{"compound": "CoH6C4O6", "space_group": "P2_1/c, #14", "method": "the RPA on the spins' coupling (on r2SCAN+U's orbitals)", "remark": "too small to rank the orders", "RPA ferromagnetic stabilization energy [meV per magnetic atom]": -5}